[LAK ΔSCF on r²SCAN geometries] amorphous Ga2O3, Ga atom (neighbours O at 1.79, 1.85, 1.90 and 1.93 Å; nearest metal Ga at 2.71 Å; 3.42 Å from the defect) at an O vacancy (charge +2; the missing O was bonded to 3 Ga; nearest metals Ga at 1.8 Å, Ga at 2.2 Å, Ga at 2.4 Å, Ga at 2.4 Å and Ga at 3.2 Å) (remark: not checked against measurements; a learned potential made the glass; includes a lasting rearrangement of the glass; without the cell's charged background, about 0.2 eV higher per unit of positive charge): Ga 2p BE shift vs. mean Ga BE of the defect-free film = 0.37 eV
[r²SCAN ΔSCF] InGaZnO4 in the amorphous state, nearest metal to an H on metal at an O vacancy holding one H (charge +1) (remark: not checked against measurements; a learned potential made the glass; without the cell's charged background, about 0.2 eV higher per unit of positive charge; some sites include a lasting rearrangement of the glass): avg. ΔBE(Ga 2p) (22 Ga sites, vs. mean Ga BE of the defect-free film) = 0.14 eV, min. ΔBE(Ga 2p) (22 Ga sites, vs. mean Ga BE of the defect-free film) = -0.32 eV, Ga 2p BE shift vs. the defect-free film's Ga mean (highest of 22 sites occupied by Ga) = 0.56 eV, chemical shift of the Ga 2p binding energy with respect to its average in the defect-free film, averaged over the 15 Ga atoms bound to 3 O and 1 H = 0.10 eV, chemical shift of the Ga 2p binding energy with respect to its average in the defect-free film, averaged over the 7 Ga atoms bound to 4 O and 1 H = 0.22 eV
[HSE06 ΔSCF on r²SCAN geometries] amorphous In-Ga-Zn oxide (In:Ga:Zn = 2:1:1), Ga atom (with a share of the trapped electrons; neighbours O at 1.83, 1.87 and 1.89 Å; nearest metal In at 2.62 Å; 4.23 Å from the defect) at interstitial H (charge -1; as a hydroxyl; nearest metals In at 2.8 Å, In at 2.8 Å, In at 2.9 Å, In at 3.0 Å and In at 3.1 Å) (remark: not checked against measurements; a learned potential made the glass; it may ionize in a larger cell; metals trap two of the electrons, and in HSE06 such forms are almost never as stable as charge +1; includes a lasting rearrangement of the glass; without the cell's charged background, about 0.2 eV higher per unit of positive charge): Ga 2p BE shift vs. mean Ga BE of the defect-free film = -0.84 eV
[r²SCAN ΔSCF] a-InGaZnO (In:Ga:Zn = 1:3:2), Ga atom (neighbours O at 1.87, 1.91 and 1.92 Å; H at 1.62 Å; nearest metal Zn at 2.88 Å; 1.62 Å from the defect) at an O vacancy holding one H (charge +1; as H on metal; the missing O was bonded to 1 Ga and 3 Zn; nearest metals Ga at 1.7 Å, Zn at 2.1 Å, Zn at 2.1 Å, Zn at 2.3 Å and Ga at 3.0 Å) (remark: not checked against measurements; a learned potential made the glass; without the cell's charged background, about 0.2 eV higher per unit of positive charge): Ga 2p BE shift vs. mean Ga BE of the defect-free film = 0.49 eV
[LAK ΔSCF on r²SCAN geometries] a-InGaO (In:Ga = 1:1), Ga atom (with a share of the trapped electrons; neighbours O at 1.86, 1.87 and 1.94 Å; nearest metal In at 2.53 Å; 2.6 Å from the defect) at interstitial H (charge -1; as a hydroxyl; nearest metals Ga at 2.6 Å, In at 2.6 Å, In at 2.6 Å, In at 2.7 Å and In at 3.2 Å) (remark: not checked against measurements; a learned potential made the glass; it may ionize in a larger cell; metals trap two of the electrons, and in HSE06 such forms are almost never as stable as charge +1; without the cell's charged background, about 0.2 eV higher per unit of positive charge): Ga 2p BE shift vs. mean Ga BE of the defect-free film = -0.74 eV
[HSE06 ΔSCF on r²SCAN geometries] a-InGaO (In:Ga = 1:5), Ga atom (neighbours O at 1.89, 1.92, 2.04 and 2.05 Å; H at 1.62 Å; nearest metal Ga at 3.09 Å; 1.62 Å from the defect) at an O vacancy holding one H (charge +1; as H on metal; the missing O was bonded to 1 In and 2 Ga; nearest metals Ga at 1.8 Å, In at 2.2 Å, Ga at 2.3 Å, Ga at 3.4 Å and Ga at 3.7 Å) (remark: not checked against measurements; a learned potential made the glass; without the cell's charged background, about 0.2 eV higher per unit of positive charge): Ga 2p BE shift vs. mean Ga BE of the defect-free film = 0.22 eV
[HSE06 ΔSCF on r²SCAN geometries] amorphous In-Ga-Zn oxide (In:Ga:Zn = 2:3:1), Ga atom (neighbours O at 1.83, 1.89, 1.94 and 2.31 Å; H at 1.61 Å; nearest metal Ga at 2.90 Å; 1.61 Å from the defect) at interstitial H (charge -1; as H on metal; nearest metals Ga at 1.6 Å, Zn at 1.7 Å, Ga at 2.5 Å, Ga at 3.0 Å and In at 3.0 Å) (remark: not checked against measurements; a learned potential made the glass; usually not the lowest form at this charge; includes a lasting rearrangement of the glass; without the cell's charged background, about 0.2 eV higher per unit of positive charge): Ga 2p BE shift vs. mean Ga BE of the defect-free film = -0.47 eV
[HSE06 ΔSCF on r²SCAN geometries] a-InGaO (In:Ga = 2:1), Ga atom (neighbours O at 1.82, 1.82, 1.83 and 1.95 Å; nearest metal In at 3.08 Å), quenched structure 2, no defects (remark: not checked against measurements; a learned potential made the glass): Ga 2p BE shift vs. mean Ga BE of the defect-free film = -0.03 eV
[PBEsol ΔSCF on HSE06 geometries] GaN capped with SiO2 on its polar surfaces, Ga atom (bonded to 3 N at 1.85 to 1.87 Å; 2.3 Å from the defect's centre; 1.2 Å into the GaN from the interface at the Ga face (0001) of GaN) at a Ga dangling bond (backed by three N) with added H (charge +2; 1.1 Å into the amorphous SiO2 from the interface at the Ga face (0001) of GaN) in a stack (remark: atoms' shifts narrowly missed their lab check; one small model of the interface; the passivant doesn't stay bonded at the defect; a bond of the stack has broken; the defect has rebonded away from its first site): defect-induced shift in the Ga 2p binding energy of the same atom = 2.03 eV, Ga 2p ΔBE, initial-state part (with defect minus without, same atom) = 2.11 eV, final-state contribution to the Ga 2p core-level shift relative to the same atom without the defect = -0.08 eV
[HSE06 ΔSCF on r²SCAN geometries] a-InGaZnO (In:Ga:Zn = 1:2:1), Ga atom (with a share of the trapped electrons; neighbours O at 1.83, 1.86 and 1.89 Å; nearest metal In at 2.70 Å; 4.4 Å from the defect) at interstitial H (charge -1; as a hydroxyl; nearest metals In at 2.6 Å, Ga at 2.6 Å, In at 2.6 Å, Ga at 2.9 Å and Ga at 3.3 Å) (remark: not checked against measurements; a learned potential made the glass; metals trap two of the electrons, and in HSE06 such forms are almost never as stable as charge +1; includes a lasting rearrangement of the glass; without the cell's charged background, about 0.2 eV higher per unit of positive charge): Ga 2p BE shift vs. mean Ga BE of the defect-free film = -0.09 eV
[r²SCAN ΔSCF] a-GaZnO (Ga:Zn = 1:1), metal with a share of the trapped electrons at interstitial H (charge -1; with two electrons trapped on metals) (remark: not checked against measurements; a learned potential made the glass; without the cell's charged background, about 0.2 eV higher per unit of positive charge; some sites may ionize in a larger cell; most sites include a lasting rearrangement of the glass; most sites are probably less stable than at charge +1): avg. ΔBE(Ga 2p) (6 Ga sites, vs. mean Ga BE of the defect-free film) = -0.42 eV, min. ΔBE(Ga 2p) (6 Ga sites, vs. mean Ga BE of the defect-free film) = -0.91 eV, Ga 2p BE shift vs. the defect-free film's Ga mean (highest of 6 sites occupied by Ga) = -0.12 eV, avg. ΔBE(Zn 2p) (10 Zn sites, vs. mean Zn BE of the defect-free film) = -0.19 eV, min. ΔBE(Zn 2p) (10 Zn sites, vs. mean Zn BE of the defect-free film) = -0.70 eV, Zn 2p BE shift vs. the defect-free film's Zn mean (highest of 10 sites occupied by Zn) = 0.41 eV
[HSE06 ΔSCF on r²SCAN geometries] zinc-blende gallium arsenide (space group F-43m), Mo_{i}, charge 0, atom: Ga with 4 As at 2.41 to 2.50 Å and 1 Mo at 2.56 Å, 2.6 Å from the defect (remark: such values missed their lab check, which had only other elements; one k-point can split like atoms by about 0.3 eV): Ga 2p BE shift vs. pristine crystal = -0.17 eV
[r²SCAN ΔSCF] a-InGaZnO (In:Ga:Zn = 1:3:6), Ga atom (with a share of the trapped electrons; neighbours O at 1.82, 1.90 and 1.91 Å; nearest metal Ga at 2.35 Å; 6.42 Å from the defect) at interstitial H (charge -1; as a hydroxyl; nearest metals Zn at 2.3 Å, Zn at 2.4 Å, Ga at 2.4 Å, Zn at 2.7 Å and Zn at 2.9 Å) (remark: not checked against measurements; a learned potential made the glass; metals trap two of the electrons, and in HSE06 such forms are almost never as stable as charge +1; without the cell's charged background, about 0.2 eV higher per unit of positive charge): Ga 2p BE shift vs. mean Ga BE of the defect-free film = -0.34 eV
[r²SCAN ΔSCF on HSE06 geometries] (110) GaAs capped with HfO2, Ga atom (bonded to 4 As at 2.44 to 2.46 Å; 7.1 Å into the GaAs from the interface) in a stack (remark: atoms' shifts narrowly missed their lab check; one small model of the interface): ΔEB(Ga 2p) referenced to the average line position inside the GaAs = 0.01 eV
[HSE06 ΔSCF on r²SCAN geometries] amorphous In-Ga-Zn oxide (In:Ga:Zn = 2:1:3), Ga atom (with a share of the trapped electrons; neighbours O at 1.88, 1.94, 1.95 and 2.14 Å; nearest metal In at 2.80 Å; 1.66 Å from the defect) at an O vacancy (charge 0; the missing O was bonded to 1 In, 1 Ga and 2 Zn; nearest metals Ga at 1.7 Å, In at 1.9 Å, Zn at 2.0 Å, Zn at 2.6 Å and Ga at 2.8 Å) (remark: not checked against measurements; a learned potential made the glass; it may ionize in a larger cell): Ga 2p BE shift vs. mean Ga BE of the defect-free film = -0.63 eV
[HSE06 ΔSCF] amorphous HfO2 film on amorphous InGaZn4O7, Ga atom (bonded to 3 O at 1.88 to 1.94 Å and 1 N at 1.90 Å; bonded to the added N; at the interface) at an O vacancy with 2 N in place of 2 O beside it (charge 0; 1.1 Å into the amorphous InGaZn4O7 from the interface) in a stack (remark: atoms' shifts narrowly missed their lab check; one small model of the interface; includes a wider rearrangement of the stack): defect-induced shift in the Ga 2p binding energy of the same atom = -0.43 eV